{"formula": "otherwise H-saturated Si(110) surface", "case": "band of the Si-H stretch of SiH bonded to Ge and two Si (one mode per cell) at the reacting site after the step Cl* + H* → HCl(g) (at two bonded surface atoms (Ge-Cl and Ge-H)), slab model with a cell area of 1.3 nm²", "xc": "DFT (PBEsol)", "remark": "not checked against measurements; the product may have lower forms", "absolute IR intensity A per cell (E-field perpendicular to the surface) [km/mol]": 6.6}
{"formula": "H-passivated Ge(100)-2×1 surface made up of H–Ge–Ge–H dimers", "case": "band of the antisymmetric N-C stretch of CH3 bonded to N (mixed with the skeletal bend at Ge bonded to three Ge and N; rock of CH3 bonded to N; one mode per cell) at the reacting site after the step Ge-H* + SiMe3(NMe2) → Ge-NMe2* + SiHMe3, slab model with a cell area of 1.3 nm²", "xc": "rev-vdW-DF2", "remark": "not checked against measurements; the product may have lower forms", "absolute IR intensity A per cell (E-field perpendicular to the surface) [km/mol]": 2.8}
{"formula": "alpha-cristobalite SiO2 (101) surface carrying 4.9 × 10¹⁴ single silanols/cm²", "case": "band of the antisymmetric C-H stretch of CH3 bonded to N (the lower in wavenumber of 2 such; 2 modes per cell) at the reacting site after the step O-H* + SiMe2(NMe2)2 → O-SiMe(NMe2)2* + CH4, slab model with a cell area of 1.6 nm²", "xc": "rev-vdW-DF2", "remark": "not checked against measurements; the product may have lower forms", "absolute IR intensity A per cell (E-field perpendicular to the surface) [km/mol]": 5.0}
{"formula": "hydroxylated (-111)-oriented monoclinic HfO2 surface with 2.3 × 10¹⁴ terminal and 2.3 × 10¹⁴ bridging OH per cm²", "case": "band of the bend of OH bonded to Hf (one mode per cell) at the reacting site before the step O-H* + MoO2Cl2 → O-MoO2Cl* + HCl, slab model with a cell area of 1.3 nm²", "xc": "r²SCAN+rVV10", "remark": "not checked against measurements", "absolute IR intensity A per cell (E-field perpendicular to the surface) [km/mol]": 23}
{"formula": "clean Ru(0001) surface", "case": "band of the antisymmetric deformation of CH3 bonded to Ru and Si (the lower in wavenumber of 2 such; 2 modes per cell) at the reacting site before the step Cl* + SiMe3* → SiMe3Cl (earlier: SiMe3Cl dissociates at its bond to Cl), slab model with a cell area of 1.0 nm²", "xc": "r²SCAN+rVV10", "remark": "not checked against measurements", "absolute IR intensity A per cell (E-field perpendicular to the surface) [km/mol]": 1.3}
{"formula": "hydroxylated (0001) surface of α-Al2O3 at a bridging OH coverage of 15.3 nm⁻²", "case": "band of the symmetric C-H stretch of CH3 bonded to C (2 modes per cell) at the reacting site after the step O-H* + Hf(MeCp)2Me(OMe) → O-Hf(MeCp)2(OMe)* + CH4, slab model with a cell area of 1.4 nm²", "xc": "rev-vdW-DF2", "remark": "not checked against measurements; the product may have lower forms", "absolute IR intensity A per cell (E-field perpendicular to the surface) [km/mol]": 0.8}
{"formula": "β-Si3N4(0001) surface terminated with 6.0 NH2 and 6.0 NH per nm²", "case": "band of the rock of NH2 bonded to Si (2 modes per cell) at the reacting site before the step N-H* + SiMe3Cl → N-SiMe3* + HCl, slab model with a cell area of 1.5 nm²", "xc": "DFT (PBEsol)", "remark": "not checked against measurements", "absolute IR intensity A per cell (E-field perpendicular to the surface) [km/mol]": 1.0}
{"formula": "H-terminated Si0.5Ge0.5(100)-(2×1) (one H per dimer atom)", "case": "band of the Si-H stretch of SiH bonded to three Ge (one mode per cell) at the reacting site after the step Si-H* + Hf(NMe2)4 → Si-Hf(NMe2)3* + HNMe2, slab model with a cell area of 1.2 nm²", "xc": "rev-vdW-DF2", "remark": "not checked against measurements; one random arrangement of the alloy; the product may have lower forms", "absolute IR intensity A per cell (E-field perpendicular to the surface) [km/mol]": 16}